Simulation summary

Task: estimate the transition-state theory on optB88-vdW//r²SCAN+rVV10 result for benzoic acid adsorbed on methylated amorphous SiO2 (a model of SiOCH), with 2.8 Si-CH3 and 1.4 OH per nm² (1.45 nm² cell) (remark: not checked against measurements; one patch of a glass that a learned potential made; the slab may have a lower form).
Answer: activation energy of non-dissociative desorption at 250 °C (Arrhenius) 0.95 eV, log10(k_des/s⁻¹) for molecular desorption at 150 °C 6.7, log10(k_des/s⁻¹) for molecular desorption at 250 °C 8.9, log10(k_des/s⁻¹) for molecular desorption at 350 °C 10.3 and log10(k_des/s⁻¹) for molecular desorption at 450 °C 11.4

Q: What does harmonic transition-state theory on RPBE//rev-vdW-DF2 give for the dissociation of adsorbed CH3CH2OH into adsorbed CH3CHOH and H on CH2CHCHCH2-precovered Mo(110) (1.8 CH2CHCHCH2 per nm²) (1.12 nm² cell) (remark: any barrier to entering the layer is left out)?
A: The log10(sr) at 300 °C, with sr the reactive sticking coefficient without blocking by the layer is -10.8.

Q: What does HSE06 on r²SCAN+rVV10 geometries give for tetragonal P42/nmc HfO2 co-doped with Y on 6.25% of cation sites and F on 3.12% of anion sites (stress-free, one quasi-random Hf30Y2O62F2 cell) (remark: not checked against measurements; the tetragonal cell is distorted, and is tetragonal only on average)?
A: The calculated band gap (counting any defect levels) is 6.2 eV.

Q: What does transition-state theory on r²SCAN+rVV10 give for WF6 adsorbed on amorphous Al2O3 with 7.2 OH/nm² (1.11 nm² cell, gas at 10 Pa) (remark: not checked against measurements; includes a surface proton's move; one patch of a glass that a learned potential made; the slab has a lower form)?
A: The log10 θeq of the intact molecule at 250 °C, neglecting reactions is 0.0.

Q: What does CCSD(T)//ωB97X-D3(BJ) give for the gas-phase dissociation InH2(OiPr) → InH(OiPr) + H (remark: not checked against measurements)?
A: The bond cleavage energy at 0 K is 2.96 eV.

Task: estimate the r²SCAN+rVV10 result for HfO2:Si (Pca2₁, Si on 6.25% of cation sites) ((001) film at 0% biaxial strain, one quasi-random Hf30Si2O64 cell, uniform polarization reversal through the tetragonal structure) (remark: the tetragonal structure is distorted).
Answer: transition-state volume per cation 33.07 Å³ and calculated band gap (at the transition state) 4.9 eV

Q: What does ωB97M-V//ωB97X-D3(BJ) give for gaseous C2F5 (name: pentafluoroethyl radical)?
A: The energy of the optimised cation relative to the vertically ionised molecule is -1.44 eV and the anion relaxation energy (E_relaxed − E_neutral geometry) is -1.07 eV.

Task: estimate the HSE06 ΔSCF on r²SCAN+rVV10 geometries result for an F atom (in CHF2; bonded to C; one of 2 alike) of reacted CF2 (turned into CHF2 (with H from the slab, on Si)) on Si-face 4H-SiC(0001) with 1 ML of H in on-top sites (coverage 1.02 per nm²) (remark: not checked against measurements; other products may be lower).
Answer: F 1s core-level shift with respect to C-bound F in gaseous CF2 -3.94 eV

Q: What does HISS give for In vacancy with 3 added H atoms near the amorphous Al2O3/amorphous In3GaZn2O8 interface (2.3 Å into the amorphous In3GaZn2O8 from interface 1) (remark: one site in one model; the glass itself may hold the carrier; the same calculation in HSE06 missed its lab check)?
A: The Fermi level above the amorphous In3GaZn2O8 VBM at which charge states +4 and +3 have equal formation energy is 0.85 eV.

Task: estimate the RPBE on r²SCAN geometries result for Ni replacing Re at the I2 fault, (0001) plane, in Re (P6_3/mmc) (remark: not checked against measurements).
Answer: E_seg at the site nearest the fault plane, negative for binding 0.148 eV and ΔE_seg (most favorable site near the fault, negative = segregation favored) 0.017 eV

Q: What does ωB97M-V/SMD//B3LYP-D4 give for the aqueous cleavage of the Si-O bond of SiF3-OSi(OH)3 (a cluster model of SiO2) by HO2⁻ (keeping its O-O bond) (3 further explicit waters, etchant at 1 mol/L, associative path) (remark: this method missed its lab check; in ωB97M-V/SMD it lies below a neighboring minimum, so is no barrier from that side)?
A: The G_rel of the 2nd TS (H transfer, 25 °C, reference: reactants at infinite separation) is -21.0 kJ/mol.

Q: What does RPBE + defect scattering theory give for the C interstitial in Ag (Fm-3m)?
A: The dρ_0/dc (c → 0) is 10.1 μΩ cm per at.%.